Computed values

compound & system & functional & remark & energy of the conduction valley at 0.21 along Γ→Z above the CBM, undoped host [eV] & change on doping of the conduction-band valley energy at 0.21 from Γ to Z relative to E$_{C}$ [eV] & E$_{R}$ − E$_{c}$ in the undoped host [eV] & doped-minus-undoped energy of the conduction valley at R relative to the conduction band edge [eV] \\
\hline
InAlP2 (P-4m2) with Ge on 6.25% of the Al sites (6.8×10²⁰ cm⁻³) & ordered alloy, periodic array of neutral dopants, at the undoped r2SCAN lattice, no spin-orbit coupling & TASK on r2SCAN geometries & not checked against measurements & 0.113 & -0.041 & 0.117 & 0.013 \\